Computed values

Formula & Symmetry & System & Theory & Energy relative to the unstrained cell [meV/atom] & Mean in-plane stress, positive in tension [GPa] \\
\hline
PbSnS2 & #8 & -3% biaxial strain in the (010) plane & DFT-PBEsol & 16.59 & -3.573 \\